Simulation summary

## SrMg6La5 (Immm), (001) surface, 8.4 Å film
hybrid DFT (HSE06) results
E_vac − E_F: 3.32 eV

## CrSb₃Se₄S₄ (C2/m)
rev-vdW-DF2 results
atomic volume: 23.9 Å3/atom